{"compound": "tetragonal YCu₄Zn₂", "space_group": "#139", "method": "r2SCAN", "spin polarisation of the current, negative for the minority spin [%]": 0.00, "lowest plasma frequency of any direction [eV]": 5.40, "highest plasma frequency of any direction [eV]": 5.59, "resistivity times mean free path [10⁻¹⁶ Ω m²]": 10.5, "resistivity times mean free path, along the best axis [10⁻¹⁶ Ω m²]": 10.4, "resistivity times mean free path, along the worst axis [10⁻¹⁶ Ω m²]": 10.7}
{"compound": "Ti4SiN3", "space_group": "P63/mmc", "method": "r2SCAN", "spin polarisation of the current, negative for the minority spin [%]": 0.00, "lowest plasma frequency of any direction [eV]": 4.33, "highest plasma frequency of any direction [eV]": 4.46, "resistivity times mean free path [10⁻¹⁶ Ω m²]": 11.7, "resistivity times mean free path, along the best axis [10⁻¹⁶ Ω m²]": 11.3, "resistivity times mean free path, along the worst axis [10⁻¹⁶ Ω m²]": 12.6}
{"compound": "trigonal Bi₄InSe₇", "space_group": "#164", "method": "r2SCAN+rVV10", "spin polarisation of the current, negative for the minority spin [%]": 0.00, "root-mean-square Fermi velocity [10⁵ m/s]": 1.87, "lowest plasma frequency of any direction [eV]": 0.62, "resistivity times mean free path [10⁻¹⁶ Ω m²]": 43.7, "resistivity times mean free path, along the best axis [10⁻¹⁶ Ω m²]": 31.8, "resistivity times mean free path, along the worst axis [10⁻¹⁶ Ω m²]": 174.5}
{"compound": "Ti3Pd2", "space_group": "I4/mmm", "method": "r2SCAN", "spin polarisation of the current, negative for the minority spin [%]": 0.00, "lowest plasma frequency of any direction [eV]": 2.22, "highest plasma frequency of any direction [eV]": 2.84, "resistivity times mean free path [10⁻¹⁶ Ω m²]": 18.0, "resistivity times mean free path, along the best axis [10⁻¹⁶ Ω m²]": 15.9, "resistivity times mean free path, along the worst axis [10⁻¹⁶ Ω m²]": 24.3}
{"compound": "MgPt2Zn4", "space_group": "P42/mnm", "method": "r2SCAN", "spin polarisation of the current, negative for the minority spin [%]": 0.00, "lowest plasma frequency of any direction [eV]": 5.88, "highest plasma frequency of any direction [eV]": 7.71, "resistivity times mean free path [10⁻¹⁶ Ω m²]": 10.7, "resistivity times mean free path, along the best axis [10⁻¹⁶ Ω m²]": 7.9, "resistivity times mean free path, along the worst axis [10⁻¹⁶ Ω m²]": 12.9}
{"compound": "monoclinic Zr₂NiSi", "space_group": "#11", "method": "r2SCAN", "spin polarisation of the current, negative for the minority spin [%]": 0.00, "lowest plasma frequency of any direction [eV]": 2.55, "highest plasma frequency of any direction [eV]": 3.91, "resistivity times mean free path [10⁻¹⁶ Ω m²]": 15.2, "resistivity times mean free path, along the best axis [10⁻¹⁶ Ω m²]": 10.9, "resistivity times mean free path, along the worst axis [10⁻¹⁶ Ω m²]": 23.6}
{"compound": "tetragonal RbBa₂Bi₂O₇", "space_group": "#107", "method": "r2SCAN", "spin polarisation of the current, negative for the minority spin [%]": 0.00, "lowest plasma frequency of any direction [eV]": 0.18, "highest plasma frequency of any direction [eV]": 3.08, "resistivity times mean free path [10⁻¹⁶ Ω m²]": 60.2, "resistivity times mean free path, along the best axis [10⁻¹⁶ Ω m²]": 40.5, "root-mean-square Fermi velocity [10⁵ m/s]": 5.99}
{"compound": "cubic Ti₄Re₃Ni", "space_group": "#229", "method": "r2SCAN", "spin polarisation of the current, negative for the minority spin [%]": 6, "lowest plasma frequency of any direction [eV]": 5.01, "highest plasma frequency of any direction [eV]": 5.01, "resistivity times mean free path [10⁻¹⁶ Ω m²]": 9.6, "resistivity times mean free path, along the best axis [10⁻¹⁶ Ω m²]": 9.6, "resistivity times mean free path, along the worst axis [10⁻¹⁶ Ω m²]": 9.6}
{"compound": "monoclinic Ca₂PtAg", "space_group": "#11", "method": "r2SCAN", "spin polarisation of the current, negative for the minority spin [%]": 0.00, "lowest plasma frequency of any direction [eV]": 3.28, "highest plasma frequency of any direction [eV]": 4.40, "resistivity times mean free path [10⁻¹⁶ Ω m²]": 21.3, "resistivity times mean free path, along the best axis [10⁻¹⁶ Ω m²]": 17.6, "resistivity times mean free path, along the worst axis [10⁻¹⁶ Ω m²]": 31.0}
{"compound": "Ti3Zn", "space_group": "Pm-3m", "method": "r2SCAN", "spin polarisation of the current, negative for the minority spin [%]": 0.00, "lowest plasma frequency of any direction [eV]": 2.49, "highest plasma frequency of any direction [eV]": 2.49, "resistivity times mean free path [10⁻¹⁶ Ω m²]": 18.2, "resistivity times mean free path, along the best axis [10⁻¹⁶ Ω m²]": 18.2, "resistivity times mean free path, along the worst axis [10⁻¹⁶ Ω m²]": 18.2}
{"compound": "Ti3Ni4Al2", "space_group": "P-3m1", "method": "r2SCAN", "spin polarisation of the current, negative for the minority spin [%]": 0.00, "lowest plasma frequency of any direction [eV]": 2.28, "highest plasma frequency of any direction [eV]": 2.31, "resistivity times mean free path [10⁻¹⁶ Ω m²]": 17.4, "resistivity times mean free path, along the best axis [10⁻¹⁶ Ω m²]": 16.7, "resistivity times mean free path, along the worst axis [10⁻¹⁶ Ω m²]": 18.8}
{"compound": "hexagonal KNi₃S₃", "space_group": "#176", "method": "r2SCAN+rVV10", "spin polarisation of the current, negative for the minority spin [%]": 0.00, "root-mean-square Fermi velocity [10⁵ m/s]": 6.84, "lowest plasma frequency of any direction [eV]": 0.44, "resistivity times mean free path [10⁻¹⁶ Ω m²]": 57.5, "resistivity times mean free path, along the best axis [10⁻¹⁶ Ω m²]": 19.6, "plasma frequency along a [eV]": 0.44}
{"compound": "MgV4Ru5", "space_group": "P4/mmm", "method": "r2SCAN", "spin polarisation of the current, negative for the minority spin [%]": 12, "lowest plasma frequency of any direction [eV]": 1.59, "highest plasma frequency of any direction [eV]": 4.33, "resistivity times mean free path [10⁻¹⁶ Ω m²]": 13.4, "resistivity times mean free path, along the best axis [10⁻¹⁶ Ω m²]": 9.4, "resistivity times mean free path, along the worst axis [10⁻¹⁶ Ω m²]": 77.3}
{"compound": "cubic Sr₃Sb₄O₁₂", "space_group": "#229", "method": "r2SCAN", "spin polarisation of the current, negative for the minority spin [%]": 0.00, "lowest plasma frequency of any direction [eV]": 3.20, "highest plasma frequency of any direction [eV]": 3.20, "resistivity times mean free path [10⁻¹⁶ Ω m²]": 43.4, "resistivity times mean free path, along the best axis [10⁻¹⁶ Ω m²]": 43.4, "resistivity times mean free path, along the worst axis [10⁻¹⁶ Ω m²]": 43.4}
{"compound": "trigonal ZrAl₄C₄", "space_group": "#164", "method": "r2SCAN", "spin polarisation of the current, negative for the minority spin [%]": 0.00, "lowest plasma frequency of any direction [eV]": 0.40, "highest plasma frequency of any direction [eV]": 0.84, "resistivity times mean free path [10⁻¹⁶ Ω m²]": 204.3, "resistivity times mean free path, along the best axis [10⁻¹⁶ Ω m²]": 159.9, "resistivity times mean free path, along the worst axis [10⁻¹⁶ Ω m²]": 459.3}
{"compound": "tetragonal ZrTa₂N", "space_group": "#129", "method": "r2SCAN", "spin polarisation of the current, negative for the minority spin [%]": 0.00, "lowest plasma frequency of any direction [eV]": 3.84, "highest plasma frequency of any direction [eV]": 4.84, "resistivity times mean free path [10⁻¹⁶ Ω m²]": 11.6, "resistivity times mean free path, along the best axis [10⁻¹⁶ Ω m²]": 10.6, "resistivity times mean free path, along the worst axis [10⁻¹⁶ Ω m²]": 14.4}